Calculated properties

When monoclinic (P21/c) Hf0.5Zr0.5O2 with Y on 12.5% of the cation sites, Ge on 6.25% of the cation sites and compensating vacancies on 3.12% of the O sites (stress-free, one quasi-random Hf13Zr13Y4Ge2O62 cell) is calculated with PBEsol (remark: not checked against measurements), the shortest pseudocubic lattice parameter is 5.164 Å, the middle pseudocubic lattice parameter is 5.190 Å and the length of the longest pseudocubic cell edge is 5.286 Å.
We ran r2SCAN+rVV10 on monoclinic (P21/c) HfO2 with Ba on 3.12% of the cation sites and compensating vacancies on 1.56% of the O sites (clamped to the polar phase's (001) plane at -1% biaxial strain, in its own lowest orientation, one quasi-random Hf31BaO63 cell) (remark: not checked against measurements) and found that its shortest pseudocubic lattice parameter is 4.969 Å, its middle pseudocubic lattice parameter is 5.200 Å and its length of the longest pseudocubic cell edge is 5.294 Å.
When monoclinic ZrO₂ of space group P21/c with a cation-site Ge fraction of 6.25%, dopants filling adjacent cation planes in sequence normal to the polar phase's b axis (relaxed lattice, Zr₃₀Ge₂O₆₄ simulation cell) is calculated with r2SCAN+rVV10 (remark: not checked against measurements), the shortest pseudocubic lattice parameter is 5.129 Å, the middle pseudocubic lattice parameter is 5.153 Å and the length of the longest pseudocubic cell edge is 5.358 Å.
When O-deficient t-ZrO₂ (P42/nmc) with 1.56% of O sites vacant and uncompensated (in-plane lattice fixed to that of the (001)-oriented polar phase under -2% biaxial strain, own lowest-energy orientation, Zr₃₂O₆₃ supercell) is calculated with r2SCAN+rVV10 (remark: not checked against measurements), the shortest pseudocubic lattice parameter is 4.960 Å, the middle pseudocubic lattice parameter is 5.118 Å and the length of the longest pseudocubic cell edge is 5.165 Å.
When ZrO₂ in the antipolar Pbca structure, dual-substituted on the cation sublattice with 6.25% Sc and 6.25% Ta (zero stress, one Zr₂₈Sc₂Ta₂O₆₄ special quasirandom structure (SQS)) is calculated with PBEsol (remark: not checked against measurements), the shortest pseudocubic lattice parameter is 5.006 Å, the middle pseudocubic lattice parameter is 5.059 Å and the length of the longest pseudocubic cell edge is 5.234 Å.
We ran PBEsol on tetragonal (P42/nmc) Hf0.5Zr0.5O2 with La on 6.25% of the cation sites and compensating vacancies on 1.56% of the O sites (clamped to the polar phase's (111) plane at -3% biaxial strain, in its own lowest orientation, one quasi-random Hf15Zr15La2O63 cell) (remark: not checked against measurements; the tetragonal cell is distorted, and is tetragonal only on average) and found that its shortest pseudocubic lattice parameter is 5.146 Å, its middle pseudocubic lattice parameter is 5.154 Å and its length of the longest pseudocubic cell edge is 5.297 Å.
When monoclinic (P21/c) HfO2 with Al on 6.25% of the cation sites, compensating vacancies on 1.56% of the O sites and uncompensated vacancies on 1.56% of the O sites (stress-free, one quasi-random Hf30Al2O62 cell) is calculated with PBEsol (remark: not checked against measurements), the shortest pseudocubic lattice parameter is 5.091 Å, the middle pseudocubic lattice parameter is 5.134 Å and the length of the longest pseudocubic cell edge is 5.265 Å.
We ran LDA on Si-doped m-ZrO₂ (P21/c), 6.25 cat% Si (in-plane cell vectors of the polar phase's (001) plane scaled by +1% biaxial strain, own orientation of lowest energy, one special quasi-random Zr₃₀Si₂O₆₄ cell) (remark: not checked against measurements) and found that its shortest pseudocubic lattice parameter is 5.054 Å, its middle pseudocubic lattice parameter is 5.144 Å and its length of the longest pseudocubic cell edge is 5.289 Å.